The (110) face of Co1 Rh1 Ti1 Zn1 (F-43m, #216) (film 6.2 angstroms in thickness) was studied in HISS, where its calculated band gap equals 0.0 eV.

A neutral Ti vacancy in TiRh7 (Fm-3m) (32-atom cell) was studied in r2SCAN, where its density of states within about 0.4 eV of the Fermi level equals 1.000 states/eV per atom.